First-principles data

Compound; Symmetry; System; Theory; Result
Sr3Ge2O7; I4/mmm; (001) surface; r²SCAN+rVV10; ionisation energy 3.8 eV
BiSbTe2S; R3m; -; BSE on r²SCAN; "X-ray linear dichroism (XLD) at the sulfur K edge 0.11 Mb; BSE depth of the lowest-energy S K-edge XAS peak below the CBM -1.8 eV"
Ca3Sn2O7; Cmc2_1; -; HSE06; "computed smallest direct gap 4.56 eV; computed Eg (with SOC) 4.53 eV"
HfTaRe; Imma; (121) surface; r2SCAN; surface energy per unit area 3.0 J m-2